We ran LAK on r²SCAN geometries on an O atom (bonded to 2 In, 1 Ga and 1 Zn; 3.23 Å from the defect) at an O vacancy holding one H (charge +1; as H on metal; the missing O was bonded to 3 Ga and 1 Zn; nearest metals Ga at 2.1 Å, Zn at 2.2 Å, Ga at 2.4 Å, Ga at 2.5 Å and Ga at 3.1 Å) in low-density amorphous InGaZnO4 (5.53 g/cm³) (remark: such values missed their lab check; a learned potential made the glass; the structure isn't a minimum in HSE06) and found that its ¹⁷O C_Q is 3.35 MHz.